Si2P4O3F2 (space group #4); r2SCAN+rVV10; volume: 16.9 Å³/atom
TiMo2 (space group I4/mmm); r2SCAN+D4; volume: 15.6 Å³/atom
KNaB10C2 (space group #87); DFT-r2SCAN; volume: 9.8 Å³/atom
BiAsTeSe2 (space group #160); r2SCAN+rVV10; volume: 27.7 Å³/atom
PrPd6Si4 (space group P-6m2); DFT-r2SCAN; volume: 15.6 Å³/atom
Rb3CrN3 (space group C2/m); DFT-r2SCAN; volume: 20.5 Å³/atom
K2TeCl4 (space group #123); DFT-PBE; volume: 34.1 Å³/atom
Zr2Zn (space group #139); DFT-PBEsol; volume: 19.7 Å³/atom